Calculated properties

Q: What does r2SCAN meta-GGA give for Ca₂Mg₂As₂O (I4/mmm) (at T = 300 K)?
A: The cubic-to-harmonic force ratio in percent at classical thermal displacements is 15, the % of heat-carrying phonon scattering from 4ph processes is 10 and the wave-like tunneling share of κL in percent is 3.

Task: estimate the r2SCAN+rVV10 result for Ba4In2Te2Se5 (P4/mbm) (at 300 K).
Answer: cubic-to-harmonic force ratio in percent at classical thermal displacements 21, % of heat-carrying phonon scattering from 4ph processes 9 and wave-like tunneling share of κL in percent 12

Task: estimate the r2SCAN meta-GGA result for HgBeS₂ (I4̄2d) (at T = 300 K).
Answer: cubic-to-harmonic force ratio in percent at classical thermal displacements 20, % of heat-carrying phonon scattering from 4ph processes 24 and wave-like tunneling share of κL in percent 9

Task: estimate the r2SCAN+rVV10 result for SrMg₅Bi₄ (P3̄m1) (at T = 300 K).
Answer: cubic-to-harmonic force ratio in percent at classical thermal displacements 24, % of heat-carrying phonon scattering from 4ph processes 16 and wave-like tunneling share of κL in percent 10

Q: What does r2SCAN+rVV10 give for TlRe3Se4Cl2 (P-1) (at 300 K)?
A: The cubic-to-harmonic force ratio in percent at classical thermal displacements is 12, the % of heat-carrying phonon scattering from 4ph processes is 22 and the wave-like tunneling share of κL in percent is 17.

Task: estimate the r2SCAN meta-GGA result for SrTa2O6 (P4/mmm) (at 300 K).
Answer: cubic-to-harmonic force ratio in percent at classical thermal displacements 13, % of heat-carrying phonon scattering from 4ph processes 13 and wave-like tunneling share of κL in percent 8

Task: estimate the r2SCAN+U result for Zn₃Mn₉O₁₆ (P4̄m2) (at T = 600 K).
Answer: cubic-to-harmonic force ratio in percent at classical thermal displacements 23, % of heat-carrying phonon scattering from 4ph processes 11 and wave-like tunneling share of κL in percent 11

Task: estimate the r2SCAN+U result for MgMnSiO₄ (Pnma) (at T = 300 K).
Answer: cubic-to-harmonic force ratio in percent at classical thermal displacements 14, % of heat-carrying phonon scattering from 4ph processes 6 and wave-like tunneling share of κL in percent 8